crystal & system & functional & remark & result \\
\hline
the gas-phase dissociative electron attachment e⁻ + SiH3Me → SiH2Me + H⁻ & - & CCSD(T)//ωB97X-D3(BJ) & not checked against measurements & thermochemical threshold energy at 0 K 3.21 eV \\
Si0.5Ge0.5(100) surface with OH on the Si atom and H on the Ge atom of every dimer, on alternating sides of the dimer row & etch step (*Ge)(*GeH)(*Si)Si(OH) + H2O(g) → (*Ge)(*Si)Si(OH)2 + *GeH2 (H2O breaking the Si-Ge dimer bond), target Si bound before the step to O at 1.66 Å, another Si at 2.36 Å and two Ge neighbours at 2.40 and 2.46 Å, 2.46 Å bond severed, in-plane cell area 1.22 nm² & transition-state theory on r2SCAN+rVV10 & this method missed its lab check on barriers; one random arrangement of the alloy & log10 of the rate of crossing the barrier in s⁻¹ (from the gas at 1 Torr, per free site, 250 °C) -4.6; log10 of the rate of crossing the barrier in s⁻¹ (from the gas at 1 Torr, per free site, 600 °C) -1.7; log10 of the rate constant of crossing the barrier in s⁻¹ (from the adsorbed state, 25 °C) -10.3; log10 of the rate constant of crossing the barrier in s⁻¹ (from the adsorbed state, 250 °C) -0.7; log10 of the rate constant of crossing the barrier in s⁻¹ (from the adsorbed state, 600 °C) 4.4 \\